Calculated properties

* monoclinic Co2 O15 P5 in #13: r2SCAN+U slope of ln(magnetic moment) vs. ln(volume) 0.02, bulk modulus 71.4 GPa
* MgCO3·3H2O in P21/c: r2SCAN+rVV10 mh* (∥ b) 7.1 m_0
* monoclinic Cd2 Ni2 O6 Pb1 in #12: r2SCAN+U magnetic moment per atom 0.00 Bohr magnetons per atom
* monoclinic Ni5 Pt6 in #10: r2SCAN meta-GGA avg. Bader vol. (Ni) 9.9 Å3, avg. Bader vol. (Pt) 17.4 Å3